First-principles data

Within r²SCAN, Ce3As2N2 [C2/m] is found to have an effective mass of holes at 15° to the c-axis of 0.64 m₀, a hole effective mass along [010] of 1.8 m₀ and a hole effective mass at 15° from the a* axis of 2.4 m₀.
Within r²SCAN+U, CrMgSiO5 [C2/c] is found to have a c-axis hole mass mh,c of 0.75 m₀, a hole effective mass perpendicular to the bc plane of 12 m₀ and a hole effective mass along [010] of 20 m₀.
SnBiF5 [C2/c] was studied in r²SCAN, where its hole effective mass at 12° from the a* axis equals 0.61 m₀, its hole effective mass along [010] equals 2.5 m₀ and its effective mass of holes at 12° to the c-axis equals 3.9 m₀.
FeMg2SrH8 [P-3m1] was studied in r²SCAN, where its mh* (ab plane) equals 14 m₀ and its c-axis hole mass mh,c equals 4.1 m₀.
Pu3CuK2O12 [C2/m] was studied in r²SCAN, where its mh* (∥ a) equals 0.93 m₀ and its hole effective mass along [010] equals 2.4 m₀.
Within r²SCAN+U, orthorhombic ytterbium ferrite is found to have a mh* (∥ a) of 2.7 m₀, a c-axis hole mass mh,c of 5.1 m₀ and a hole effective mass along [010] of 7.4 m₀.
Y2CBr2 [R-3m] was studied in r²SCAN+rVV10, where its mh* (ab plane) equals 1.4 m₀ and its c-axis hole mass mh,c equals 26 m₀.
Within r²SCAN, Sr2Cu2NpS5 [C2/m] is found to have a hole effective mass along [010] of 0.53 m₀, a valence-band hole effective mass at an angle of 3° to a of 2.9 m₀ and a hole effective mass mh* at 3° from the (001) normal of 4.9 m₀.
WCaF6 [R-3] was studied in r²SCAN+U, where its mh* (ab plane) equals 29 m₀ and its c-axis hole mass mh,c equals 11 m₀.
Within r²SCAN, Na2AmIO6 [R-3] is found to have a mh* (ab plane) of 3.9 m₀ and a c-axis hole mass mh,c of 6.6 m₀.
Within r²SCAN+rVV10, C15H14BrNO3 [P-1] is found to have a hole effective mass mh* at 5° from the (001) normal of 5.5 m₀ and a valence-band hole effective mass at an angle of 7° to a of 38 m₀.
GePO4F [Pnma] was studied in r²SCAN, where its hole effective mass along [010] equals 1.6 m₀, its c-axis hole mass mh,c equals 12 m₀ and its mh* (∥ a) equals 18 m₀.
Within r²SCAN, AgCmS2 [P21/c] is found to have an effective hole mass 8° away from the [10−1] direction of 0.67 m₀, a hole effective mass along [010] of 1.1 m₀ and an effective hole mass 6° away from the [101] direction of 4.2 m₀.
C6H12N2O7Te [P-1] was studied in r²SCAN+rVV10, where its valence-band hole effective mass at an angle of 21° to a equals 2.2 m₀, its hole effective mass at 21° from the b axis equals 6.3 m₀ and its hole effective mass mh* at 9° from the (001) normal equals 18 m₀.
Within r²SCAN+U, FeGd2SbO7 [Imma] is found to have a mh* (∥ a) of 1.6 m₀, a hole effective mass along [010] of 3.0 m₀ and a c-axis hole mass mh,c of 6.6 m₀.
Al2Si2O9H4 [Cc] was studied in r²SCAN+rVV10, where its mh* (∥ a) equals 8.4 m₀ and its hole effective mass along [010] equals 20 m₀.
Within r²SCAN+U+rVV10, MnKSbI6 [P312] is found to have a mh* (ab plane) of 5.3 m₀ and a c-axis hole mass mh,c of 3.7 m₀.
Within r²SCAN+rVV10, HPOF2 [Pbca] is found to have a hole effective mass along [010] of 8.0 m₀ and a mh* (∥ a) of 11 m₀.
Within r²SCAN+U, MnLi8O6 [R-3] is found to have a mh* (ab plane) of 7.1 m₀ and a c-axis hole mass mh,c of 1.7 m₀.
ZrK2S4 [Pbca] was studied in r²SCAN+rVV10, where its mh* (∥ a) equals 0.72 m₀, its hole effective mass along [010] equals 20 m₀ and its c-axis hole mass mh,c equals 23 m₀.
Within r²SCAN+U, Bi2NiTcO6 [P21/c] is found to have a hole effective mass at 9° from the a* axis of 1.1 m₀, a hole effective mass along [010] of 2.1 m₀ and an effective mass of holes at 9° to the c-axis of 5.7 m₀.
Within r²SCAN+U+rVV10, KCu2MoBr8 [P-1] is found to have a valence-band hole effective mass at an angle of 2° to a of 2.0 m₀, an effective hole mass 11° away from the [011] direction of 13 m₀ and an effective hole mass 12° away from the [01−1] direction of 25 m₀.
MgNiTe2O6 [C2/c] was studied in r²SCAN+U, where its hole effective mass at 10° from the a* axis equals 2.0 m₀, its hole effective mass along [010] equals 2.4 m₀ and its effective mass of holes at 10° to the c-axis equals 5.5 m₀.
Ga2TeS2 [Cc] was studied in r²SCAN+rVV10, where its hole effective mass mh* at 15° from the (001) normal equals 0.73 m₀, its valence-band hole effective mass at an angle of 15° to a equals 1.8 m₀ and its hole effective mass along [010] equals 2.4 m₀.
AuTl2F8 [C2/m] was studied in r²SCAN, where its valence-band hole effective mass at an angle of 2° to a equals 17 m₀ and its hole effective mass along [010] equals 22 m₀.
Dy2GeAt2 [R-3m] was studied in r²SCAN+rVV10, where its mh* (ab plane) equals 0.48 m₀ and its c-axis hole mass mh,c equals 4.2 m₀.
Within r²SCAN+rVV10, RbAgAl2Cl8 [P-3] is found to have a mh* (ab plane) of 6.1 m₀ and a c-axis hole mass mh,c of 15 m₀.
Within r²SCAN, Sr3Cu3P4O16 [P21/c] is found to have a hole effective mass along [010] of 1.7 m₀ and a mh* (∥ a) of 39 m₀.
ZnMg2O3 [Cc] was studied in r²SCAN, where its mh* (⊥ ab plane) equals 1.4 m₀, its mh* (∥ a) equals 6.3 m₀ and its hole effective mass along [010] equals 28 m₀.
ScMnTlS3 [Cmcm] was studied in r²SCAN, where its c-axis hole mass mh,c equals 1.1 m₀, its hole effective mass along [010] equals 1.1 m₀ and its mh* (∥ a) equals 1.6 m₀.
In2GaI8 [C2/m] was studied in r²SCAN+rVV10, where its hole effective mass along [010] equals 2.5 m₀, its effective hole mass 4° away from the [101] direction equals 9.9 m₀ and its effective mass of holes at 20° to the c-axis equals 30 m₀.
Ti2Al2PbO8 [P-3] was studied in r²SCAN, where its mh* (ab plane) equals 8.5 m₀ and its c-axis hole mass mh,c equals 6.0 m₀.